Simulation summary

Crystal & Symmetry & Case & Functional & Result \\
\hline
monoclinic Cu$_{2}$SiSe$_{3}$ & #9 & under biaxial strain of +2.25% in the (010) plane & B3LYP & calculated band gap 1.58 eV \\
orthorhombic Hf$_{7}$AlC$_{2}$N$_{2}$ & #25 & - & r2SCAN meta-GGA & length of lattice vector a 3.267 angstrom; unit-cell parameter b 7.585 angstrom; c 7.380 angstrom; mass density 12.06 g/cm³; average nearest-neighbour interatomic distance 2.182 angstrom; shortest Hf–X distance (X in the first shell) 2.177 angstrom \\
Cs2CuBiCl6 & I4/mmm & on the lattice of Cs2CuAuCl6 & HSE06 hybrid DFT & calculated band gap 2.14 eV \\
WMoIrCu & Pmm2 & at 5 GPa & DFT (PBEsol) & near-Fermi-level density of states (DOS, window half-width ≈ 0.2 eV) 0.659 states/eV per atom; average Fermi velocity 4.152 10⁵ m/s \\